Simulation summary

Compound  Functional  Remark  Result
lone Rh adatom on stepped Ru(0001) at the B step (triangular microfacet)  r2SCAN+rVV10  this method missed its lab check on barriers; the slab's magnetism may be an artefact  energy barrier for hops parallel to the step, at its lower edge 0.550 eV
single Cu adatom at a B-type step on Cu(111) with 50% W in the edge row, at every other site  PBEsol  the same calculation in r2SCAN+rVV10 missed its lab check on barriers; the adatom is partly embedded, or the surface buckles under it; the added element's arrangement is assumed  energy barrier for hops parallel to the step, at its lower edge 0.555 eV
a single Rh adatom at a B step (with a triangular microfacet), with Ru in every second site of its edge, of Rh(111)  r2SCAN+rVV10  this method missed its lab check on barriers; the program warned about an electronic state; the slab's magnetism may be an artefact; the added element's arrangement is assumed  energy barrier for hops parallel to the step, at its lower edge 0.703 eV; hopping barrier for interlayer transport down the step, measured from the upper-edge site 0.284 eV; Ehrlich–Schwoebel barrier for hopping (step-descent saddle energy minus terrace saddle energy) 0.050 eV